Calculated properties

diffusion of the Ti self-interstitial along the metastable form of the coincidence interface of C54 TiSi2(001) with N-terminated wurtzite AlN(000-1), 4:9 surface cell match, 0.1° rotation, AlN strained by 2.5% and 1.9%, a < b < c setting; GGA-PBEsol (remark: the same calculation in r2SCAN missed its lab check; an idealized interface; the defect's lowest form includes an antisite, and might come apart; not relaxed in its magnetic state; the clean interface may be only metastable); ΔE_seg (reference: same defect in bulk TiSi2, negative = segregation favored) -3.75 eV
diffusion of the Si vacancy along the coincidence interface of C54 TiSi2(001) with bcc Ta(110), matched at 6:15 surface cells, rotated by 10.7°, Ta strained by 1.6% and 0.2%, with a the shortest axis and c the longest; RPBE (remark: the same calculation in r2SCAN missed its lab check; an idealized interface); ΔE_seg (reference: same defect in bulk TiSi2, negative = segregation favored) -1.82 eV